Calculated properties

W (110), bare, reaction Hf(NEtMe)4 → C12H31HfN4* + H* (by C-H scission; Hf(NEtMe)4 = tetrakis(ethylmethylamido)hafnium) at a full inhibitor layer of trimethoxy(propyl)silane (bound by Si(nPr)(OMe)3 → SiC5H13O2* + CH2O* + ½ H2; 2.0 per nm²), less one molecule per cell,, 1.48 nm² surface unit cell by rev-vdW-DF2//r2SCAN+rVV10 (remark: not checked against measurements; an unconfirmed saddle; the reference layer relaxed to a lower form) => transition-state energy (relative to the separated reactants) -0.55 eV, activation barrier (from the adsorbed state) 0.62 eV, shift of the transition-state energy by the inhibitor (inhibited less uninhibited surface, each at its best site) 2.27 eV
a-Al₂O₃ slab with 7.2 surface OH per nm², reaction [CH3S]* + Mo(CO)6 → [CH3S]Mo(CO)5* + CO at a full inhibitor layer of methanethiol (bound by MeSH + OH* → CH3S* + H2O; 4.5 per nm²), 1.11 nm² surface unit cell by optB88-vdW//r2SCAN+rVV10 (remark: not checked against measurements; one patch of a glass that a learned potential made; the slab has a lower form) => transition-state energy (relative to the separated reactants) 0.42 eV, activation barrier (from the adsorbed state) 1.24 eV, reaction energy (from the separated reactants to the adsorbed products) 0.16 eV, reaction energy (from the separated reactants to the separated products) 0.17 eV
β-Si₃N₄(0001) with surface group densities of 6.0 nm⁻² (OH) and 6.0 nm⁻² (NH), reaction O-[C3H9Si]* + MoCl5 → O-MoCl4* + [C3H9Si]Cl at a full inhibitor layer of (dimethylamino)trimethylsilane (bound by SiMe3(NMe2) + H* → SiC3H9* + C2H7N; 2.0 per nm²), 1.50 nm² surface unit cell by HSE06-D3(BJ)//r2SCAN+rVV10 (remark: not checked against measurements; from a constrained structure, not a true saddle; its electronic state is in doubt; the slab has a lower form) => transition-state energy (relative to the separated reactants) 2.07 eV, activation barrier (from the adsorbed state) 2.65 eV
a-SiO₂ slab with 4.1 surface OH per nm², reaction O-[C4H12NSi]* + Zr(NMe2)4 → O-Zr(NMe2)3* + [C4H12NSi]NMe2 (Zr(NMe2)4 = tetrakis(dimethylamido)zirconium) at a full inhibitor layer of bis(dimethylamino)dimethylsilane (bound by SiMe2(NMe2)2 + H* → SiC4H12N* + C2H7N; 2.1 per nm²), less one molecule per cell,, 1.45 nm² surface unit cell by optB88-vdW//r2SCAN+rVV10 (remark: not checked against measurements; one patch of a glass that a learned potential made; the reference layer relaxed to a lower form; the slab has a lower form) => transition-state energy (relative to the separated reactants) 0.29 eV, activation barrier (from the adsorbed state) 1.43 eV, reaction energy (from the separated reactants to the adsorbed products) -1.21 eV, reaction energy (from the separated reactants to the separated products) -0.44 eV
bare Ru(0001), reaction Hf(NMe2)4 → Hf(NMe2)3* + NMe2* (Hf(NMe2)4 = tetrakis(dimethylamido)hafnium) at a full inhibitor layer of pivalic acid (bound by tBuCOOH → C5H9O2* + ½ H2; 3.8 per nm²), 1.57 nm² cell by rev-vdW-DF2//r2SCAN+rVV10 (remark: not checked against measurements; from a constrained structure, not a true saddle) => transition-state energy (relative to the separated reactants) 5.06 eV, activation barrier (from the adsorbed state) 5.63 eV, shift of the transition-state energy by the inhibitor (inhibited less uninhibited surface, each at its best site) 7.62 eV